Computed values

Formula; System; Functional; Remark; Ionization energy [eV]
Ge1 Rh1 Sn1 Te6 V1; ultrathin sheet, isotropic in-plane strain of +4.8%; HSE06; doubtful; 5.74
molybdenum diselenide (MoSe2); ultrathin sheet; r²SCAN; -; 5.57
zirconium nitride chloride (ZrNCl); ultrathin sheet; PW91; -; 6.69
cadmium iodide (CdI2); ultrathin sheet; PBE; -; 6.52